DFT results

monoclinic nickel copper tin antimonide Ni2Cu4Sn7Sb in No. 6; PET-OMat-S (machine-learned potential); cell volume per atom: 20.1 Å³/atom
(100)-oriented tetragonal Y-Pd-Au-Ag compound YPdAuAg surface in No. 119, 4.2 Å thick layer; HSE06 (remark: doubtful: it includes the strain energy of another functional's geometry); surface energy: 1.04 J m-2